{"compound": "InGaPAs", "space_group": "P3m1", "method": "DFT-HSE06", "calculated smallest direct gap [eV]": 1.142}